DFT results

When a vanadium substitutional on zirconium in monoclinic zirconium oxide (space group #14) (charge 0, spin 1/2, about C1 symmetry, nucleus: O with 3 Zr at 2.14 to 2.34 Å and 1 V at 2.23 Å, 2.23 Å from the atom with the most spin) is calculated with DFT-HSE06, the isotropic hyperfine interaction with the oxygen-17 nucleus is 2.72 MHz, the anisotropic part b of the ¹⁷O hyperfine interaction (A∥ = a_iso + 2b) is -1.87 MHz, the ¹⁷O quadrupolar coupling constant CQ is -1.62 MHz, the ηQ is 0.31, the site spin magnetisation (Voronoi-cell integration) is 0.004 electrons and the spin-up minus spin-down p occupation in the atom's PAW sphere is -0.003 electrons.